First-principles data

r2SCAN predicts that orthorhombic VW3Cr2B4 (space group Amm2) has a magnitude of the Cr quadrupole coupling constant of 2.02 MHz and a highest zero-field quadrupole resonance frequency of the Cr nuclei of 1.06 MHz.
r2SCAN predicts that orthorhombic Ca2CoRh2Ir2B4 (space group Fmmm) has a magnitude of the Co quadrupole coupling constant of 29.7 MHz, a highest zero-field quadrupole resonance frequency of the Co nuclei of 6.17 MHz, a zz component of the Rh electric-field-gradient tensor in its principal axis system of 9.59 ×10²¹ V/m², a η of the EFG at Rh of 0.29, a zz component of the B electric-field-gradient tensor in its principal axis system of 0.78 ×10²¹ V/m² and a η of the EFG at B of 0.74.
r2SCAN gives HfNi2Zn (space group P63/mmc) a magnitude of the Ni quadrupole coupling constant of 17.1 MHz, a highest zero-field quadrupole resonance frequency of the Ni nuclei of 8.56 MHz, a zz component of the Zn electric-field-gradient tensor in its principal axis system of 7.16 ×10²¹ V/m², a η of the EFG at Zn of 0.00, a magnitude of the Zn quadrupole coupling constant of 21.1 MHz and a highest zero-field quadrupole resonance frequency of the Zn nuclei of 6.34 MHz.
r2SCAN predicts that Sc2Ru2C3 (space group C2/m) has a magnitude of the Ru quadrupole coupling constant of 63.8 MHz and a highest zero-field quadrupole resonance frequency of the Ru nuclei of 17.2 MHz.